Q: What does rev-vdW-DF2 give for the reaction Ti(N(CH3)2)2Cl2* → Ti(N(CH3)2)2Cl* + Cl* on Al-terminated Al3Ti(110) precovered with 17.9 Ti per nm² (lateral cell area: 1.4 nm²) (remark: the surface itself rearranges; the program warned about an electronic state; the layer rearranges into a lower form than its reference)?
A: The length of the breaking Ti-Cl bond in the transition state is 3.25 Å, the rigid-slab imaginary frequency at the first-order saddle point, given as a positive number is 68 cm⁻¹, the net atomic Bader charges summed over the adsorbate in the transition state is -2.04 e and the zero-point energy correction to the forward activation energy is -0.01 eV.